formula & symmetry & theory & remark & result \\
\hline
LiHf$_3$Re$_2$ & P4/nmm, no. 129 & r²SCAN & - & shear modulus μ 64 GPa; tensile modulus 170 GPa \\
Ca$_3$CdHf$_4$O$_{12}$ & R3, no. 146 & r²SCAN & - & shear modulus μ 62 GPa; tensile modulus 162 GPa \\
Pt (100)/CsF (100) interface & - & r2SCAN+rVV10 & this method failed a lab check: work of separation & work of separation 0.541 J/m^2 \\
CaTiO$_3$ (010) on a SrWO$_4$ (001) substrate & - & r2SCAN+rVV10 with HSE06 band edges & - & band offset VBM(CaTiO$_3$) − VBM(SrWO$_4$) 1.53 eV; band offset CBM(CaTiO$_3$) − CBM(SrWO$_4$) -0.495 eV \\
hexagonal C (0001)/CdF$_2$ (111) interface & - & r2SCAN+rVV10 & - & shortest film–substrate distance 3.01 angstrom; dipole-induced potential shift at the interface -0.460 eV \\
CuCl (110) on a La$_2$Hf$_2$O$_7$ (110) substrate & - & r2SCAN+rVV10 with HSE06 band edges & - & band offset VBM(CuCl) − VBM(La$_2$Hf$_2$O$_7$) 2.65 eV; band offset CBM(CuCl) − CBM(La$_2$Hf$_2$O$_7$) -0.887 eV \\
I4/mmm In(101) on Fm-3m K2Te(110), fit 2 & - & r2SCAN+rVV10 & this method failed a lab check: work of separation & work of separation 0.460 J/m^2 \\
CaSO$_4$ (010)/Sc$_2$O$_3$ (100) interface & - & r2SCAN+rVV10 & - & work of separation 1.02 J/m^2; shortest film–substrate distance 2.08 angstrom; dipole-induced potential shift at the interface -0.202 eV \\
LuPO$_4$ (110)/SnO$_2$ (101) interface & - & r2SCAN+rVV10 & - & work of separation 1.24 J/m^2; shortest film–substrate distance 2.10 angstrom; dipole-induced potential shift at the interface 0.0261 eV \\
BiO$_2$ (11$\bar{1}$) on an AgInO$_2$ (01$\bar{1}$2) substrate & - & r2SCAN+rVV10 with HSE06 band edges & - & band offset VBM(BiO$_2$) − VBM(AgInO$_2$) -0.562 eV; band offset CBM(BiO$_2$) − CBM(AgInO$_2$) 0.129 eV \\
NaI (100)/cubic SrZrO$_3$ (100) interface & - & r2SCAN+rVV10 & - & work of separation 0.518 J/m^2; shortest film–substrate distance 2.33 angstrom; dipole-induced potential shift at the interface 0.517 eV \\
TaS$_2$ (0001)/VH$_2$ (111) interface & - & r2SCAN+rVV10 & - & work of separation 0.953 J/m^2; shortest film–substrate distance 2.25 angstrom; work function difference (TaS$_2$ minus VH$_2$) 1.61 eV \\
polar orthorhombic hafnia-structured ZrO$_2$ (100)/Sb (0001) interface & - & r2SCAN+rVV10 with HSE06 band edges & - & electron injection barrier 1.72 eV \\
monoclinic Ga$_2$O$_3$ (100)/SnO$_2$ (101) interface & - & r2SCAN+rVV10 & - & work of separation 1.56 J/m^2; shortest film–substrate distance 1.87 angstrom; dipole-induced potential shift at the interface -0.574 eV \\
Pt$_2$B (0001)/t-ZrO$_2$ (001) & - & r2SCAN+rVV10 with HSE06 band edges & this method failed a lab check: a barrier's change between two metals on one substrate & electron injection barrier 1.44 eV; hole injection barrier 4.25 eV \\
Y$_4$C$_5$ (010)/cubic C (110), fit 3 & - & r2SCAN+rVV10 with HSE06 band edges & this method failed a lab check: a barrier's change between two metals on one substrate & electron injection barrier 4.35 eV; hole injection barrier 0.954 eV \\